Simulation summary

| crystal | symmetry | case | functional | result |
|---|---|---|---|---|
| TlY2CuSe4 | R3m | element: Cu, temperature: 600, vacancies: 0 | PET-MAD, by classical dynamics | Arrhenius activation energy of Cu diffusivity in the defect-free lattice from MD with a universal interatomic potential 0.34 eV |
| IrY | Cmcm | - | r2SCAN+rVV10 | density ρ 10.92 g/cc; energy relative to competing phases 77 meV atom⁻¹; cohesive energy (E$_{coh}$) 6.73 eV atom⁻¹; N(E$_F$) 0.24 per eV per atom |